Computed values

Calculations on KMn$_2$Zn$_2$As$_3$ [P$\bar{4}$m2, #115] with r2SCAN yield an E$_f$ of -0.48 eV per atom.
Calculations on LiMnGa2O5 [C2/m] with r²SCAN+U yield an E$_f$ of -2.16 eV per atom.
Calculations on Mg4TeSe2S [I-42m] with r²SCAN+rVV10 yield an E$_f$ of -1.38 eV per atom.
With PBE, we obtain for Fe2(PO4)F3 [C2] an E$_f$ of -1.90 eV per atom.
Calculations on TiVO$_4$ [P2$_1$2$_1$2$_1$, #19] with r²SCAN+U yield an E$_f$ of -2.76 eV per atom.
Calculations on strontium triarsenide (SrAs$_3$) [C2/m, #12] with PBE yield an E$_f$ of -0.61 eV per atom.
Calculations on La5Mn2Si2H10 [I4/mmm] with r2SCAN yield an E$_f$ of -0.70 eV per atom.
Calculations on strontium tellurite (SrTeO$_3$) [R3m, #160] with r2SCAN yield an E$_f$ of -1.91 eV per atom.
With r²SCAN+rVV10, we obtain for Li$_2$Fe$_5$S$_8$ [P$\bar{4}$, #81] an E$_f$ of -0.70 eV per atom.
With r²SCAN+U, we obtain for manganese(II,III) oxide (Mn$_3$O$_4$) [I4$_1$/a, #88] an E$_f$ of -2.05 eV per atom. When Mn3O4 (spinel) is measured, the formation enthalpy is -1388 kJ/mol.
With HSE06, we obtain for NaBiHf2O6 [R3] an E$_f$ of -2.70 eV per atom.
With PBEsol, we obtain for cubic double perovskite barium zinc tungstate an E$_f$ of -2.54 eV per atom.